| Crystal | Space group | Functional | Result |
|---|---|---|---|
| Sc4HfAg | P4/mmm | rev-vdW-DF2 | calculated band gap Eg 0.0 eV |
| double perovskite NbScBa2O6 | - | RS-DDH | calculated band gap Eg 4.7 eV |
| LuGaSe2 | R-3m | WC | average electron effective mass 0.53 m_0 |
| Co4NbV3 | I4/mmm | r2SCAN+rVV10 | electronic density of states near the Fermi level (within about 0.2 eV) 1.088 states/eV per atom |
| NbSi2C3 | P63mc | MACE-MPA-0 (machine-learned potential) | lowest optical phonon frequency at Γ (imaginary shown as negative) 65.26 cm^-1 |
| MoCa3O6 | C2/m | HSE06+BSE | binding energy of the first direct exciton 1.337 eV; energy of the lowest optically active exciton 3.054 eV |
| PbGe3Si2N8 | R3m | r2SCAN | mass density 6.909 g/cc; average nearest-neighbor distance 1.893 Å; cell parameter a 5.875 Å; c-axis length 14.31 Å; ⟨dNN⟩ (Pb site, 4-fold coordination) 2.055 Å |
| SbTe3Se2 | Pm | PBEsol | volume 28 Å³/atom |